{"compound": "Y2ScInN4", "space_group": "C2/m", "system": "Vac_Y× center (site 1 of 2), supercell size: 32 atoms, reference: pure elements", "method": "MACE-MPA-0+D3(BJ) (machine-learned potential)", "ΔE_f [eV]": 7.21}
{"compound": "C14 TiZn2", "system": "Ni_Zn center (12-fold site), site fraction 1/24", "method": "DFT (r2SCAN)", "electronic density of states near the Fermi level (within about 0.4 eV) [states/eV per atom]": 0.469, "electron spin polarization in an energy window around E_F [%]": -1.24, "total spin magnetic moment of the cell [μB]": 16.75, "maximum local spin moment [μB]": 1.243}
{"compound": "Ca2MnSe3", "space_group": "Cmcm", "system": "Ga_Mn center, site fraction 1/6", "method": "DFT (r2SCAN)", "unit-cell parameter a [Å]": 4.107, "lattice constant b [Å]": 13.34, "unit cell dimension c [Å]": 11.30, "average nearest-neighbor distance at the 4-coordinate dopant site [Å]": 2.527, "volumetric strain based on volume per atom [%]": -0.262}
{"compound": "Sr4Zn", "space_group": "Pm-3m", "system": "Al_Zn center, site fraction 1/8", "method": "DFT (r2SCAN)", "electronic density of states near the Fermi level (within about 0.4 eV) [states/eV per atom]": 1.255}
{"compound": "Pb3Sn2Se2Te3", "space_group": "C2/m", "method": "SevenNet-0 (machine-learned potential)", "V/N [Å³ per atom]": 32.3}
{"compound": "tetragonal perovskite SnTiO3", "system": "Al_Sn center, dopant: Al, 10%", "method": "r²SCAN+rVV10", "remark": "doubtful", "total spin magnetic moment of the cell [μB]": 0.141, "maximum local spin moment [μB]": 0.020}
{"compound": "Ba5Zn6", "space_group": "P-6m2", "method": "hybrid DFT (HSE06)", "theoretical bandgap energy [eV]": 0.00}
{"compound": "Ca2GaAl2", "space_group": "C2/m", "system": "Zn_Ga center, site fraction 1/6", "method": "AM05", "electronic density of states near the Fermi level (within about 0.4 eV) [states/eV per atom]": 0.497}
{"compound": "Ag5PO4Te", "space_group": "P4/nmm", "system": "Sb_P center, site fraction 1/4", "method": "DFT (r2SCAN)", "theoretical widest band gap in the vicinity of the Fermi level [eV]": 0.464, "theoretical HOMO-LUMO energy gap ΔE_HL [eV]": 0.464}
{"compound": "Nb3V5Pd", "space_group": "Imm2", "method": "MACE-MPA-0 (machine-learned potential)", "V/N [Å³ per atom]": 15.2}
{"compound": "Cd3HgTe4", "space_group": "I-42m", "system": "Bi_Te center, site fraction 1/16", "method": "DFT (r2SCAN)", "unit-cell parameter a [Å]": 6.526, "unit cell dimension c [Å]": 13.30, "average nearest-neighbor distance at the 4-coordinate dopant site [Å]": 2.855, "volumetric strain based on volume per atom [%]": 0.287}
{"compound": "Ba4Mg3Cd", "space_group": "Im-3m", "method": "BEEF-vdW", "bulk modulus B [GPa]": 17}